{"formula": "PtIr2Mg3YLa2", "sg": "#38", "xc": "DFT (r2SCAN)", "electronic density of states N(E_F) with SO coupling [per eV per atom]": 0.52, "cohesive energy E_c including the spin-orbit interaction [eV atom⁻¹]": 4.63}
{"formula": "Rb3Cd2NiF9", "sg": "P-3m1", "xc": "r2SCAN+U", "net spin moment [μB per atom]": 0.00}
{"formula": "SnGa2Au4", "sg": "#65", "xc": "DFT (r2SCAN)", "occupation n_5s per Sn atom": 1.7, "centre of gravity of the occupied Sn 5s states with respect to the Fermi energy [eV]": -6.41, "occupation n_5p per Sn atom": 2.3, "centre of gravity of the occupied Sn 5p states with respect to the Fermi energy [eV]": -3.53}
{"formula": "SnBa2", "sg": "#62", "xc": "DFT (r2SCAN)", "electric field gradient V_zz at Sn [×10²¹ V/m²]": 1.58, "η of the EFG at Sn": 0.47}
{"formula": "AlGaZn2Ti2", "sg": "#187", "xc": "DFT (r2SCAN)", "real part of the dielectric constant at a wavelength of 633 nm": 3.3, "absorptive part ε_2 of the complex permittivity for 633 nm light": 15}
{"formula": "AuPt4La2Si3", "sg": "#115", "xc": "DFT (r2SCAN)", "free-carrier plasma energy without interband screening [eV]": 4.33, "smallest principal Drude plasma energy ħω_p [eV]": 2.67, "energy of the lowest-lying plasmon [eV]": 14.73, "localised surface plasmon Q factor (−ε_1/ε_2) for 633 nm light": 0.15, "α_s (opaque sample) [%]": 43, "daylight transmittance of a 10 nm film [%]": 34}
{"formula": "Ni2Mg5Ca", "sg": "#71", "xc": "DFT (r2SCAN)", "bulk resistivity times mean free path along the axis where the product is largest [×10⁻¹⁶ Ω m²]": 13.7}
{"formula": "IrRuCoNb", "sg": "#47", "xc": "DFT (r2SCAN)", "ΔE_f [eV atom⁻¹]": -0.31}
{"formula": "AlMn6Ta5", "sg": "#71", "xc": "DFT (r2SCAN)", "electronic density of states N(E_F) with SO coupling [per eV per atom]": 0.62, "cohesive energy E_c including the spin-orbit interaction [eV atom⁻¹]": 5.17}
{"formula": "anti-Th3P4-type La4Sb3", "xc": "r2SCAN+rVV10", "modulus of elasticity in shear [GPa]": 30.0, "Young modulus [GPa]": 77.2, "Poisson's ratio ν": 0.29, "volumetric mass density [g/cm³]": 6.75, "hydrostatic bulk modulus [GPa]": 60.0, "Ranganathan–Ostoja-Starzewski anisotropy index": 0.31}
{"formula": "C15H9F5N2O2", "sg": "#2", "xc": "r2SCAN+rVV10", "NN H–N separation [Å]": 1.02, "NN C–H separation [Å]": 1.08, "NN C–O separation [Å]": 1.23, "NN C–F separation [Å]": 1.32, "nearest-neighbour C–C distance [Å]": 1.38}
{"formula": "Au3Pt2Sc3", "sg": "#189", "xc": "DFT (r2SCAN)", "CIE 1976 lightness": 77, "color coordinate a*": -3, "colour coordinate b*": 6, "CIELAB chroma C*": 7}
{"formula": "RuHg2KCl8", "sg": "#2", "xc": "hybrid DFT (HSE06)", "size of the largest magnetic moment inside any ruthenium atomic sphere [μ_B]": 0.75}
{"formula": "MoRb3H7", "sg": "#42", "xc": "r2SCAN shifted to the HSE06 gap", "refractive index in the long-wavelength limit": 1.74, "electronic dielectric constant": 3.04, "real part of the complex refractive index at 589 nm": 1.78, "optical birefringence (λ → ∞)": 0.004, "Δn at 589 nm": 0.002, "V-number": 25}
{"formula": "WICl3", "sg": "#15", "xc": "r2SCAN+U+rVV10 shifted to the HSE06 gap", "refractive index in the long-wavelength limit": 2.28, "electronic dielectric constant": 5.21, "real part of the complex refractive index at 589 nm": 2.29, "optical birefringence (λ → ∞)": 0.159, "Δn at 589 nm": 0.420, "absorption threshold for vertical transitions at α = 1 μm⁻¹ [eV]": 1.51}
{"formula": "CaSeO3", "sg": "#62", "xc": "DFT (r2SCAN)", "E(VB) − E(VB−1) [eV]": 0.00}
{"formula": "Ga9Pt2Y3", "sg": "#71", "xc": "DFT (r2SCAN)", "occupation n_4d per Y atom": 2.1, "centre of gravity of the occupied Y 4d states with respect to the Fermi energy [eV]": -2.62, "occupation n_5d per Pt atom": 8.9, "centre of gravity of the occupied Pt 5d states with respect to the Fermi energy [eV]": -3.93, "occupation n_4s per Ga atom": 1.0, "centre of gravity of the occupied Ga 4s states with respect to the Fermi energy [eV]": -7.07}
{"formula": "Ca2Ni3Ir", "sg": "R-3m", "xc": "DFT (r2SCAN)", "Bader partial charge averaged over Ca sites [e]": 1.29, "Bader partial charge averaged over Ni sites [e]": -0.43, "Bader partial charge averaged over Ir sites [e]": -1.29}
{"formula": "HgCuNa2Cl6", "sg": "#1", "xc": "hybrid DFT (HSE06)", "calculated lowest direct bandgap [eV]": 2.74, "calculated SOC-corrected band gap [eV]": 2.69}
{"formula": "La2Au3Sn6", "sg": "Cmcm", "xc": "DFT (r2SCAN)", "electronic density of states N(E_F) with SO coupling [per eV per atom]": 0.39}
{"formula": "SrYAl3O7", "sg": "Cmm2", "xc": "DFT (r2SCAN)", "electric field gradient V_zz at Sr [×10²¹ V/m²]": -7.49, "η of the EFG at Sr": 0.57, "Sr quadrupolar coupling magnitude [MHz]": 55.2, "position of the highest-frequency peak in the strontium NQR spectrum [MHz]": 8.95, "electric field gradient V_zz at Y [×10²¹ V/m²]": -13.3, "η of the EFG at Y": 0.35}
{"formula": "PbZrO3", "sg": "I4/mcm", "xc": "hybrid DFT (HSE06)", "calculated band-gap energy [eV]": 3.12}
{"formula": "MoO3", "sg": "Pm-3m", "xc": "r2SCAN + SOC", "spin-orbit split-off energy [eV]": 0.020, "spin-orbit-induced spin splitting in the valence band [meV]": 0.00, "k-linear spin-splitting coefficient of the valence band [eV Å]": 0.00, "spin-orbit split-off energy of the conduction band [eV]": 0.16, "SOC-induced conduction-band spin splitting [meV]": 0.00}
{"formula": "Sc3Mn8Al", "sg": "P1", "xc": "DFT (r2SCAN)", "net spin moment [μB per atom]": 0.00}
{"formula": "Hf2MnRb2Se6", "sg": "#12", "xc": "r2SCAN+rVV10", "net spin moment [μB per atom]": 0.00}
{"formula": "Ag2Pt15La2", "sg": "#166", "xc": "DFT (r2SCAN)", "reflectivity at 450 nm [%]": 57, "reflectivity at 550 nm [%]": 58, "reflectivity at 633 nm [%]": 62, "reflectivity at 650 nm [%]": 62}
{"formula": "GaPtMg2La", "sg": "#107", "xc": "DFT (r2SCAN)", "average QTAIM atomic volume of La [Å³]": 23.4, "average QTAIM atomic volume of Mg [Å³]": 7.5, "average QTAIM atomic volume of Pt [Å³]": 38.4, "average QTAIM atomic volume of Ga [Å³]": 34.0}
{"formula": "Cs2HgI2F2", "sg": "I4/mmm", "xc": "r2SCAN+rVV10 shifted to the HSE06 gap", "absorption threshold for vertical transitions at α = 1 μm⁻¹ [eV]": 3.47, "calculated absorption onset energy minus bandgap [eV]": 0.33, "absorption threshold for vertical transitions at α = 10 μm⁻¹ [eV]": 4.15, "589 nm absorption coefficient due to k-conserving transitions [per μm]": 0.00, "maximum theoretical PV efficiency for a 0.5-micrometer-thick absorber (direct absorption only) [%]": 1.5}
{"formula": "C13H6F5NO2", "sg": "#2", "xc": "r2SCAN+rVV10 shifted to the HSE06 gap", "absorption threshold for vertical transitions at α = 1 μm⁻¹ [eV]": 3.61, "calculated absorption onset energy minus bandgap [eV]": 0.06, "absorption threshold for vertical transitions at α = 10 μm⁻¹ [eV]": 3.73, "589 nm absorption coefficient due to k-conserving transitions [per μm]": 0.00, "maximum theoretical PV efficiency for a 0.5-micrometer-thick absorber (direct absorption only) [%]": 0.8}
{"formula": "AcTl2SbTe4", "sg": "#10", "xc": "r2SCAN+rVV10 shifted to the HSE06 gap", "calculated absorption onset energy minus bandgap [eV]": 0.90, "absorption threshold for vertical transitions at α = 10 μm⁻¹ [eV]": 1.78, "589 nm absorption coefficient due to k-conserving transitions [per μm]": 64, "maximum theoretical PV efficiency for a 0.5-micrometer-thick absorber (direct absorption only) [%]": 6.0}
{"formula": "CuCdCl4·4H2O", "sg": "#2", "xc": "r2SCAN+U+rVV10", "electric field gradient V_zz at Cu [×10²¹ V/m²]": -15.0, "η of the EFG at Cu": 0.50, "Cu quadrupolar coupling magnitude [MHz]": 79.9, "position of the highest-frequency peak in the copper NQR spectrum [MHz]": 41.5, "electric field gradient V_zz at Cd [×10²¹ V/m²]": -3.14, "η of the EFG at Cd": 0.39}
{"formula": "PdSc6P2S3", "sg": "#12", "xc": "DFT (r2SCAN)", "electric field gradient V_zz at P [×10²¹ V/m²]": -0.27, "η of the EFG at P": 0.95}